Simulation summary

gas-phase reaction HfMe3 → HfMe2 + Me / ωB97M(2)//PBE0-D3(BJ) (remark: not checked against measurements) / DH_298 (bond dissociation enthalpy) 307.6 kJ/mol
the gas-phase dissociation TaCl5(OH2)⁻ → TaCl5⁻ + H2O / ωB97M-V//ωB97X-D3(BJ) (remark: not checked against measurements) / D(0 K) 0.59 eV
alpha-Al2O3 in R-3c, Au on Al's site, in its lowest form at each charge / DD-r2SCAN (remark: not checked against measurements) / (0/-) CTL above the VBM 4.77 eV / shift per unit pressure of the (0/-1) defect level measured from the valence band edge, E<sub>T</sub> − E<sub>V</sub> 17 meV/GPa / pressure coefficient of the (0/-1) transition level relative to the conduction band, as depth below the CBM 33 meV/GPa
reaction SiH(OH)<sub>2</sub>-SiH<sub>3</sub> + HF<sub>2</sub>⁻ (Si-Si cleavage, aqueous, Si cluster model), plus 3 explicit H2O, etchant conc. 1 M, proceeding associatively / ωB97M-V/SMD//B3LYP-D4 (remark: this method missed its lab check) / ΔG‡ component at 25 °C from the electronic energy in vacuum -83.8 kJ/mol / implicit-solvent correction to the activation free energy at 25 °C 77.0 kJ/mol / contribution of the zero-point energy change to the free energy of activation at 25 °C 8.1 kJ/mol / thermal enthalpy contribution to the Gibbs free energy of activation at 25 °C -0.2 kJ/mol / entropy correction (-TΔS) to the Gibbs activation energy at 25 °C 50.3 kJ/mol
Cu(dmap)2 adsorbed on Al-terminated θ-CuAl2(001) precovered with 21.9 Cu per nm², 1.83 nm² cell, dmap: 1-dimethylamino-2-propoxide / optB88-vdW//rev-vdW-DF2 (remark: the same calculation in rev-vdW-DF2 missed its lab check on clean surfaces; the surface itself rearranges; a bond is so stretched that an adsorbate may be little more than its pieces; the layer has a lower arrangement that the search missed; the layer is metastable) / adsorbate binding energy (negative = attractive) -4.38 eV
4H-SiC, As<sub>Si</sub>–Vac<sub>C</sub> complex, Si_h–C_k site pair, total magnetization 0 μ_B (q = +3) and 1 μ_B (q = +2) / HSE (remark: the pair isn't bound at some charges; such values missed their lab check) / FWHM at 0 K of the luminescence from electron capture by a centre of charge +3 0.35 eV
Re at the [-111] Σ13 (431) symmetric tilt grain boundary in bcc Mo, solute coverage of one atom per 1.01 nm² / r²SCAN (remark: not checked against measurements) / segregation energy to the free surface, referenced to a substitutional solute in bulk Mo, most favourable site on either fracture surface (negative favours segregation) -0.11 eV
otherwise clean (110)-oriented In<sub>0.5</sub>Ga<sub>0.5</sub>P surface, reaction CH3* + H* → CH4(g) (recombinative desorption) at two bonded surface atoms (Ga-CH3 and P-H), surface cell area 1.36 nm² / rev-vdW-DF2//r2SCAN+rVV10 (remark: r2SCAN+rVV10 missed its lab check on barriers; a higher saddle may lie on the way; one random arrangement of the alloy) / forward reaction barrier, E<sub>a</sub>,fwd 1.68 eV / E<sub>a</sub>,rev (from adsorbed products) 1.83 eV
gas-phase reaction MoBr4 + SiH4 → MoHBr3 + SiH3Br / transition-state theory on CCSD(T)//PBE0-D3(BJ) (remark: not checked against measurements; oxidative addition wasn't searched) / log10 of the pseudo-first-order rate constant in s⁻¹ at 100 Pa of co-reactant and 200 °C -7.3 / log10 of the pseudo-first-order rate constant in s⁻¹ at 100 Pa of co-reactant and 300 °C -5.4 / log10 of the pseudo-first-order rate constant in s⁻¹ at 100 Pa of co-reactant and 400 °C -4.0
aqueous cleavage of the Si-O bond of SiF2-O in the ring SiF2O(SiH2O)4 (a cluster model of SiO2) by water, microsolvated by 3 additional waters, in pure water, associative channel, not the lowest located / LC-ωPBE-D3(BJ)/SMD//B3LYP-D4 (remark: this method missed its lab check) / Gibbs energy of activation at 25 °C taken as the largest increase from the reactants or any preceding minimum 38.8 kJ/mol
rutile SnO2 in P42/mnm, interstitial Cu, with the pure elements as reservoirs / rev-vdW-DF2 with HSE06 band edges (remark: a lower state may be missing; not checked against measurements) / defect formation enthalpy with the Fermi energy at midgap 0.69 eV / favoured charge state with the Fermi energy at the middle of the band gap 2 e
δ-ZnCl<sub>2</sub> (100) slab, vacancy left by removing a top Zn atom (originally bonded to 4 Cl) and 2 Cl, surface unit cell of 1.82 nm² / rev-vdW-DF2//r2SCAN+rVV10 (remark: not checked against measurements) / change in energy once the other metal atoms can change sites -0.72 eV
(101) surface of α-cristobalite SiO<sub>2</sub> with Si-CH<sub>3</sub> groups at a coverage of 4.9 nm⁻², O atom (in CO2; bonded to C) of reacted CO2 (turned into C2H3O2 (with CH3 from the slab, on Si)), surface coverage 0.61 nm⁻² / r2SCAN+rVV10 (remark: other products may be lower) / internuclear distance of the oxygen-carbon bond 1.20 Å / height above the topmost non-hydrogen atom of the adsorbate-free surface 0.2 Å
gas-phase dissociative ionization e⁻ + tBuBr → tBu⁺ + Br + 2 e⁻, parent molecule: tert-butyl bromide / B2GP-PLYP-D3(BJ)//ωB97X-D3(BJ) (remark: this method's mean absolute error is over its lab check's limit) / thermodynamic energy threshold E<sub>thr</sub> at 0 K 9.60 eV
abstraction reaction GeCl<sub>4</sub> + H → GeCl<sub>3</sub> + HCl in the gas phase / r2SCAN-D4//ωB97X-D3(BJ) / ΔH<sub>r</sub>(T = 298 K) -54.7 kJ/mol
P42/nmc-phase Hf<sub>0.5</sub>Zr<sub>0.5</sub>O<sub>2</sub> whose cation sites are 12.5% Al and whose anion sites are 6.25% F, fully relaxed, single Hf<sub>14</sub>Zr<sub>14</sub>Al<sub>4</sub>O<sub>60</sub>F<sub>4</sub> SQS / HSE (remark: the same calculation in r2SCAN+rVV10 missed its lab check; the tetragonal cell is distorted, and is tetragonal only on average) / average low-frequency dielectric constant at constant strain 30.9 / lowest principal low-frequency permittivity at constant strain, electronic plus ionic 18.1 / intermediate principal static κ at fixed strain 30.3 / highest principal component of the static clamped-strain permittivity 44.4